DFT results

| crystal | space group | case | functional | strain along the (001) plane normal [%] |
|---|---|---|---|---|
| Mn2SnGe | I4mm | +1% biaxial strain in the (001) plane | r2SCAN | -0.705 |
| Li2MgSiS4 | I-4 | +2% biaxial strain in the (001) plane | HSE06 | -2.630 |
| tetragonal RhSn2 | No. 140 | +2% isotropic strain within the (001) plane | r2SCAN | -1.543 |
| scheelite-type potassium tetraoxotechnetate(VII) | - | +0.8% isotropic strain within the (001) plane | PBEsol | -0.697 |
| tetragonal Al5MgSc4 | No. 123 | +1.5% isotropic strain within the (001) plane | r2SCAN | -2.274 |
| tetragonal N2NiOSr3 | No. 123 | +0.75% isotropic strain within the (001) plane | r2SCAN | -0.310 |
| tetragonal CoNi3Ru6 | No. 99 | -3.6% isotropic strain within the (001) plane | PBEsol | 4.115 |
| tetragonal Co3FeMnNi3 | No. 99 | +1.2% isotropic strain within the (001) plane | PBEsol | -1.305 |